Computed values

Crystal	Symmetry	Case	Method	Remark	Result	experimental value
AgZn₂AlSe₄	I4̄2m	-	PET-OMAD-S (machine-learned potential)	-	lowest ω_opt(Γ) (< 0 if imaginary) 48.01 1/cm; isotropic average of the lattice thermal conductivity tensor at 300 K 3.764 W/m-K; lattice thermal conductivity κ⊥ (normal to c) at 300 K 3.860 W/m-K; κL along the c axis at 300 K 3.570 W/m-K; isotropic average of the lattice thermal conductivity tensor at 300 K in the absence of isotopic disorder 3.819 W/m-K	-
RuGe	Pm-3m	-	HSE06	-	atomic volume 13 A^3/atom	-
Cu₇Al	P6̄m2	at the lattice parameters of Zn₇Al	r2SCAN	-	N(E) within ~0.2 eV of EF 0.353 states/eV per atom	-
cubic CaGeO3 perovskite	Pm-3m	-	OFR2	-	calculated lowest direct band-gap energy E_dir 1.993 eV	-
alpha-AgGaO₂	R3̄m	+2% uniaxial deformation along [112̄0], cell otherwise fixed	DD-r²SCANH	-	calculated lowest direct band-gap energy E_dir 3.836 eV	unstrained AgGaO2 (β, Pna21): band gap = 2.1 eV
FeGa₂Te₄	P4̄2m	-3.6% uniaxial deformation along [001], cell otherwise fixed	PET-OMat-S (machine-learned potential)	not the ground state; without LO-TO splitting	highest phonon wavenumber at q = 0 (without LO–TO splitting) 222 1/cm	-
YScAu₂Ge₂	P3m1	-	MACE-MPA-0 (machine-learned potential)	-	second-order elastic constant C44 48.27 GPa; Poisson's ratio (Voigt–Reuss–Hill average) 0.299; polycrystalline longitudinal sound velocity 3.844 km s⁻¹; transverse elastic wave velocity in the polycrystal 2.058 km s⁻¹; elastic Debye temperature θD 251.8 K	-
Zn5S2Se2Te	R3m	-	r2SCAN	-	formation energy -0.8 eV atom⁻¹	-
LaIrPt	Imma	-	optB88-vdW	-	atomic volume 20 A^3/atom	-
SrCdSSe	R3m	-	r²SCAN+D3(BJ)-ATM	-	lowest ω_opt(Γ) (< 0 if imaginary) 77.08 1/cm; direction-averaged optical dielectric constant 5.993; static refractive index n(0) averaged over directions 2.448; signed birefringence (nε − nω) -0.074	-
HfPtPdAu	I4̄m2	-	HSE06	-	atomic volume 17 A^3/atom	-
Ti₂WNi	Fm3̄m	-	HSEsol+SOC	without LO-TO splitting	highest phonon wavenumber at q = 0 (without LO–TO splitting) 290 1/cm	-